crystal, space group, system, functional, remark, E_f [eV/atom]
MoZrN2, "P31m, No. 157", -, r2SCAN, -, -1.18
CuPtW, "P4/nmm, No. 129", -, vdW-DF, doubtful: it includes the strain energy of another functional's geometry, -0.10
Zr2N, I41/amd, -, PET-OMat-S (machine-learned potential), -, -1.29
Ni3Pd2PtMnFe, "Pm, No. 6", -, PBEsol, -, 0.00
Ru2ScZr2Mg, "I4mm, No. 107", -, PET-MAD-S 1.6 (machine-learned potential), -, -0.47
AgBSe2, "P-1, No. 2", "two-dimensional structure, 1-layer slab", rVV10, -, 0.09
WTa6C7, "C2/m, No. 12", -, SevenNet-0 (machine-learned potential), -, -0.51
AuNbTi, "P4/nmm, No. 129", -, PBEsol, -, -0.32
HfNb3CN2, Imm2, -, PBEsol, -, -1.10
Cu4Zn2Si2Te7Se, P1, -, LDA, doubtful: it includes the strain energy of another functional's geometry, -0.02
CdK2GeSeS3, "Cm, No. 8", -, PBEsol, -, -0.85
FeRu3CoNi2, Amm2, -, PET-OMat-S (machine-learned potential), -, 0.13
AuPdZr4, "P4/mmm, No. 123", -, r²SCAN+D3(BJ)-ATM, doubtful: it includes the strain energy of another functional's geometry, -0.48
PdCo6, "I4/mmm, No. 139", -, vdW-DF, doubtful: it includes the strain energy of another functional's geometry, 0.07
AlCuSSe, "Cc, No. 9", -, LDA, doubtful: it includes the strain energy of another functional's geometry, -0.75
Zr4Sn, Imma, -, PET-OMat-S (machine-learned potential), -, -0.22
ordered Sn0.5Ge0.25Si0.25, "Ama2, No. 40", -, PBEsol, -, 0.13
Ga2Te4Se, C2/m, -, r²SCAN+D4, -, -0.26
MnB4, "Pnnm, No. 58", -, r2SCAN, -, -0.24
TaZr5Ge4, "P4/m, No. 83", -, LDA, doubtful: it includes the strain energy of another functional's geometry, -0.84
BiLaO2Te, "P21/m, No. 11", -, PBEsol+D3(BJ), doubtful: it includes the strain energy of another functional's geometry, -1.94
HfZr2TiSi8, Amm2, -, PBEsol, -, -0.70
Cs2PtF4BrCl, I4mm, -, PET-MAD-S 1.6+D3(BJ) (machine-learned potential), -, -2.11
Ga5CuPd6, "P2/m, No. 10", -, PET-MAD-S 1.6 (machine-learned potential), doubtful: it relaxed to a cell whose proportions differ from the given one's by over 8%, -0.56
In4HgAs4Se, "R3m, No. 160", -, r²SCAN+D3(BJ)+SOC, doubtful: it includes the strain energy of another functional's geometry, -0.36
spinel Mg2GeO4, -, -, vdW-DF-C09, -, -2.52
Zr6RuIn2, P-62m, -, PET-MAD-S 1.6 (machine-learned potential), -, -0.38
Hf3P, "Cmcm, No. 63", -, PET-MAD-S 1.6 (machine-learned potential), -, -0.86
SiGe4C3, "I-42m, No. 121", -, r2SCAN, -, 0.47
Y6P2SbAs3, "Cm, No. 8", -, PET-OMAD-S (machine-learned potential), -, -1.54
Ga2InAs2Sb, "I-4m2, No. 119", -, r2SCAN, -, -0.33
ZnBaO2, "Pna21, No. 33", -, r²SCAN+D3(BJ), -, -2.21